Computed values

- amorphous indium gallium zinc oxide with an atomic ratio of In:Ga:Zn = 10:1:1, O atom (of a hydroxyl; neighbours In at 2.25 Å (which has 6 O), In at 2.27 Å (6 O), In at 2.28 Å (6 O); H at 0.983 Å; 0.98 Å from the defect) at interstitial H (charge +1; as a hydroxyl; nearest metals In at 2.8 Å, In at 2.9 Å, In at 2.9 Å, In at 3.0 Å and In at 3.0 Å), 1 eV smearing, energy calibration from the experimental ZnO peak position: r2SCAN with a full core hole (remark: such values missed their lab check; a learned potential made the glass; includes a lasting rearrangement of the glass) rising-edge energy at 0.25 Mb in the O K-edge absorption spectrum 533.37 eV, normalized first moment of the O K-edge XAS spectrum over 528–548 eV 539.42 eV, X-ray absorption peak energy Ep (O K edge, 1st of 3 peaks) 534.8 eV, energy of the 2nd of 3 peaks in the O K-edge XANES 537.9 eV, O K-edge XANES peak position (peak 3 of 3) 543.4 eV
- the reaction CH3N(CH3)CHCH2* → N(CH3)2* + CH2CH* on Ni/Si-terminated NiSi(010) (axes b < a < c): RPBE//rev-vdW-DF2 ETS − EIS, with the adsorbed reactant as initial state 0.99 eV, saddle-point energy with respect to the gaseous reactant 0.27 eV
- β-Si3N4(0001) (NH2: 6.0/nm², NH: 6.0/nm²), reaction Al-N-H* + SiH2I2 → Al-N-SiH2I* + HI (next cycle's ligand exchange; following N-H* + AlMe3 → N-AlMe2* + CH4 and then N-AlMe2* + NH3 → N-AlMe(NH2)* + CH4 and then N-AlMe(NH2)* + NH3 → N-Al(NH2)2* + CH4; the grafted Al is bonded to one N and two NH2 of the surface), A_cell = 1.50 nm²: r2SCAN+rVV10 ZPE correction to the pre-reaction adsorption energy 0.07 eV, ZPE contribution to ΔE_rxn (separated products relative to separated reactants) -0.12 eV
- hydroxylated α-Al2O3(0001), with 15.3 bridging OH per nm², reaction O-H* + TiCp(NMe2)3 → O-Ti(C5H5)(NMe2)2* + HNMe2 (first ligand exchange), 1.37 nm² cell: RPBE//r2SCAN+rVV10 (remark: r2SCAN+rVV10 missed its lab check on barriers; a lower path may exist; includes a rearrangement after desorption) largest energy rise from any state to any later state along the reaction coordinate, including product desorption 2.69 eV